Q: What does rMS-RPBEl give for a thin (100)-oriented layer of strontium peroxide (SrO2) (approx. thickness 10 Å, S instead of the outermost O)?
A: The E_vac − E_VBM is 5.2 eV.

Task: estimate the LDA result for NbMo2CrN2 (P4mm).
Answer: DOS near EF (about ±0.4 eV) 0.583 states/eV per atom, spin polarisation near the Fermi level 22.83 % and largest local spin magnetic moment μ_spin 1.689 μB

Task: estimate the HSE result for a thin (100)-oriented layer of RuIr2Co (~8 Å thick ({110} of the parent tetragonal lattice)).
Answer: calculated energy band gap 0.0 eV

Q: What does r²SCAN give for the (100) surface of InBi3Te4 (I4/mmm) (16.0 Å film)?
A: The mean nearest-neighbour distance is 3.085 Å, the extent of the slab's atomic coordinates along the surface normal is 12.90 Å and the closest atom–atom distance is 3.020 Å.

Task: estimate the optB88-vdW result for the (100) surface of ZrIrP (Pnma) (9.7 Å film).
Answer: DOS near EF (about ±0.2 eV) 0.438 states/eV per atom

Task: estimate the r²SCAN result for orthorhombic Y3Cu3Al2In (Amm2).
Answer: formation energy per atom -0.5 eV atom⁻¹

Task: estimate the r²SCAN result for neutral P_Cr in tetragonal CrPd5P (P4/mmm) (28-atom cell, chemical potentials of the pure elements).
Answer: defect formation energy 0.2 eV

Task: estimate the MACE-MPA-0 (machine-learned potential) result for rhombohedral Au3In3Sb (R-3).
Answer: formation energy per atom -0.1 eV atom⁻¹

Task: estimate the GGA-PBEsol result for monoclinic Rb2CaZn2S4 (C2/m).
Answer: lowest optical phonon frequency at Γ (imaginary shown as negative) 57.43 1/cm

Q: What does SevenNet-l3i5+D3(BJ) (machine-learned potential) give for the orthorhombic IrBiS(100) surface (Pca2_1) (12.3 Å thick film)?
A: The specific surface energy is 1.2 J/m2.

Q: What does r²SCAN+SOC give for neutral Ge_Te (next to 3 Ag and 3 Sb) in rhombohedral Ag4GeSb3Te8 (R-3m) (32-atom supercell)?
A: The DOS near EF (about ±0.4 eV) is 0.339 states/eV per atom.

Task: estimate the HSE result for Ga_B in tetragonal Mg2Rh5AlB2 (P4/mbm) (1 of 8 replaced).
Answer: DOS near EF (about ±0.4 eV) 0.226 states/eV per atom

Q: What does Hartree-Fock give for tetragonal Cs4RuO4 (I4/m) (remark: not the ground state)?
A: The calculated largest eigenvalue gap in the neighborhood of the Fermi level is 9.924 eV and the calculated gap between the highest occupied and lowest unoccupied levels is 9.924 eV.

Q: What does GGA-PBEsol give for CaMg3Mo4O16 (C2)?
A: The enthalpy of mixing ΔH_mix from the P2/c end members MgMoO4 and CaMoO4 is 19.78 meV/atom.

Task: estimate the r²SCAN+rVV10 result for Pb_In (9-fold site) in orthorhombic La5In3O (Fmmm) (1 of 12 replaced).
Answer: DOS near EF (about ±0.4 eV) 0.836 states/eV per atom

Q: What does r²SCAN give for the tetragonal HfZrTa2Si2(100) surface (I4mm) (7.6 Å thick film)?
A: The mean nearest-neighbour distance is 2.708 Å, the extent of the slab's atomic coordinates along the surface normal is 6.050 Å and the closest atom–atom distance is 2.676 Å.